* hexagonal vanadium aluminum carbide (0001)/rhombohedral Bi4Se3 (0001) interface: r2SCAN+rVV10 work per unit area to separate the interface into two free surfaces 3.01 J m-2, minimum interfacial distance 2.41 Å, CPD -0.06 eV
* CuAu (101)/iridium monosilicide (011) (MnP structure) interface: r2SCAN+rVV10 reversible work per unit area to separate the interface into two free surfaces 2.61 J m-2, work of adhesion (capped at twice the metal surface energy) 2.61 J m-2, Young–Dupré contact angle 31 deg, interfacial separation 1.81 Å
* lead (001)/Ti-terminated titanium diboride (0001) (aluminium diboride structure) interface: r2SCAN+rVV10 reversible work per unit area to separate the interface into two free surfaces 2.75 J m-2, work of adhesion (capped at twice the metal surface energy) 0.93 J m-2, Young–Dupré contact angle 0 deg, interfacial separation 2.40 Å
* P63/mmc Zn(0001) on Fm-3m LaSe(100): r2SCAN+rVV10 work per unit area to separate the interface into two free surfaces 1.22 J m-2, minimum interfacial distance 2.78 Å, CPD 2.04 eV
* gold (111)/boron arsenide (110) (zinc blende structure) interface: r2SCAN+rVV10 (remark: this method failed its lab check) reversible work per unit area to separate the interface into two free surfaces 1.45 J m-2, work of adhesion (capped at twice the metal surface energy) 1.45 J m-2, Young–Dupré contact angle 80 deg
* tetragonal magnesium fluoride (101)/grossite calcium dialuminate (100) interface: r2SCAN+rVV10 work per unit area to separate the interface into two free surfaces 0.94 J m-2, minimum interfacial distance 1.85 Å, interfacial dipole 1.44 eV
* rhombohedral CaPdF6 (01-12)/trirutile magnesium bismuthate (101) interface: r2SCAN+rVV10 work per unit area to separate the interface into two free surfaces 0.85 J m-2, minimum interfacial distance 2.02 Å, interfacial dipole -0.10 eV
* I-4 BPO4(100) on P-4m2 InGaSb2(100) [zincblende (110)]: r2SCAN+rVV10 work per unit area to separate the interface into two free surfaces 0.79 J m-2, minimum interfacial distance 1.94 Å, interfacial dipole 1.84 eV
* fcc gold (111)/orthorhombic SrCaSn (001) interface: r2SCAN+rVV10 (remark: this method failed a lab check: work of separation) work per unit area to separate the interface into two free surfaces 1.82 J m-2
* I4/mcm SrS2(001) on F-43m BeSe(110): r2SCAN+rVV10 work per unit area to separate the interface into two free surfaces 0.77 J m-2, minimum interfacial distance 2.09 Å, interfacial dipole 0.13 eV
* R-3c IrF3(10-11) on Fm-3m SrSe(100): r2SCAN+rVV10 work per unit area to separate the interface into two free surfaces 1.64 J m-2, minimum interfacial distance 2.31 Å, interfacial dipole 2.60 eV
* tetragonal barium ditelluride (100)/hexagonal molybdenum ditelluride (0001) interface: r2SCAN+rVV10 work per unit area to separate the interface into two free surfaces 0.31 J m-2, minimum interfacial distance 3.19 Å, interfacial dipole 0.13 eV
* columbite calcium metaniobate (100)/tetragonal magnesium silicon arsenide (100) interface: r2SCAN+rVV10 work per unit area to separate the interface into two free surfaces 1.45 J m-2, minimum interfacial distance 1.71 Å, interfacial dipole -4.45 eV
* rhombohedral lanthanum aluminate (10-14)/cubic gallium nitride (110) interface: r2SCAN+rVV10 work per unit area to separate the interface into two free surfaces 2.29 J m-2, minimum interfacial distance 1.86 Å, interfacial dipole -1.07 eV
* orthorhombic Y4C5 (110)/tetragonal zirconium silicon sulfide (001) interface: r2SCAN+rVV10 work per unit area to separate the interface into two free surfaces 1.34 J m-2, minimum interfacial distance 2.71 Å, CPD -1.17 eV
* P6/mmm BaAg5(0001) on Fm-3m LaH2(111): r2SCAN+rVV10 work per unit area to separate the interface into two free surfaces 1.39 J m-2, minimum interfacial distance 2.05 Å, CPD 1.49 eV
* palladium (001)/iridium oxide (110) (rutile structure) interface: r2SCAN+rVV10 reversible work per unit area to separate the interface into two free surfaces 2.30 J m-2, work of adhesion (capped at twice the metal surface energy) 2.30 J m-2, Young–Dupré contact angle 85 deg, interfacial separation 1.50 Å
* cubic rubidium hydride (100)/α-CdP2 (100) interface: r2SCAN+rVV10 work per unit area to separate the interface into two free surfaces 0.60 J m-2, minimum interfacial distance 1.83 Å, interfacial dipole -2.28 eV
* P63/m PrBr3(11-20) on P-4m2 InGaSb2(001) [zincblende (100)]: r2SCAN+rVV10 work per unit area to separate the interface into two free surfaces 0.15 J m-2, minimum interfacial distance 3.52 Å, interfacial dipole -0.16 eV
* monoclinic Bi2Se3O10 (100)/orthorhombic SrCaGe (001) interface: r2SCAN+rVV10 work per unit area to separate the interface into two free surfaces 1.29 J m-2, minimum interfacial distance 1.93 Å, interfacial dipole 2.95 eV
* calcium (111)/aluminum nitride (11−20) (wurtzite structure) interface: r2SCAN+rVV10 (remark: this method failed its lab check) reversible work per unit area to separate the interface into two free surfaces 2.05 J m-2, work of adhesion (capped at twice the metal surface energy) 1.12 J m-2, Young–Dupré contact angle 0 deg
* tetragonal titanium aluminide (001)/orthorhombic bismuth indate (100) interface: r2SCAN+rVV10 (remark: this method failed a lab check: work of separation) work per unit area to separate the interface into two free surfaces 4.38 J m-2
* rhombohedral NaTlO2 (10-14)/cubic indium antimonide (100) interface: r2SCAN+rVV10 work per unit area to separate the interface into two free surfaces 0.73 J m-2, minimum interfacial distance 2.13 Å, interfacial dipole -0.64 eV
* bismuth (0001)/yttrium fluoride (111) (β-YF3 structure) interface: r2SCAN+rVV10 (remark: this method failed a lab check: a work of adhesion's change between two substrates) reversible work per unit area to separate the interface into two free surfaces 0.28 J m-2, work of adhesion (capped at twice the metal surface energy) 0.28 J m-2, Young–Dupré contact angle 95 deg